Computed values

When a neutral vacancy on the Ga sublattice (site 1 of 2) in InGa2AlSe6 (space group R3, no. 146) (pure-element reservoirs, 30-atom supercell) is calculated with PET-OMAD-S (machine-learned potential), the formation energy is 2.75 eV.
When CaMg2Sb2 (space group P-3m1, no. 164) is calculated with HSE06@PBE, the calculated band gap is 1.36 eV.
When a Sb atom occupying a S lattice site in cubic ZrOS (site fraction 1/8) is calculated with WC (remark: doubtful: it includes the strain energy of another functional's geometry), the substitution energy is 4.25 eV.
When a Cl atom occupying a Se lattice site (site 3 of 5) in Nb2W2S3Se5 (space group P3m1, no. 156) (6.67% Cl-doped) is calculated with PBE+D3(BJ) (remark: doubtful), the density of states within about 0.4 eV of the Fermi level is 0.337 states/eV per atom.
We ran revPBE on a (110)-oriented MoSi2-type Hf2Cu surface (11.0 Å thick film) and found that its density of states within about 0.2 eV of the Fermi level is 0.905 states/eV per atom.
Measurements on AlAs (F-43m) find an ionisation energy of 6 eV. When the (10-10) surface of wurtzite AlAs (space group P63mc) (10.4 Å film) is calculated with DFT (PBEsol), the ionization energy is 5.38 eV.
When a (11-20)-oriented Ag3Ge surface (space group P-6m2, no. 187) (4.3 Å thick film) is calculated with DFT-LDA, the mean distance to the nearest neighbour is 2.674 Å, the distance between the film's outermost nuclei is 2.747 Å and the shortest distance between two atoms is 2.655 Å.
When a (100)-oriented Ni4GeSi surface (space group Pmn21, no. 31) (7.5 Å thick film) is calculated with DFT (PBEsol), the mean distance to the nearest neighbour is 2.337 Å, the distance between the film's outermost nuclei is 6.178 Å and the shortest distance between two atoms is 2.273 Å.